| Formula | Case | Functional | Bond length d_Ge–F in the product for the bond formed in the reaction [Å] |
|---|---|---|---|
| hydrogen-passivated Ge(100)-2×1 surface with one hydrogen atom on each dimer atom | etch step (*Ge)2(*GeH)GeH + F2(g) → (*Ge)2(*GeH)GeF + HF(g) (F2 replacing H), 1.28 nm² cell | r²SCAN+rVV10 | 1.77 |